DFT results

According to r2SCAN+SOC, Sc4As3S (Cmmm) ((001) biaxial strain, ε = +1%) has a V/N of 20.1 Å3/atom.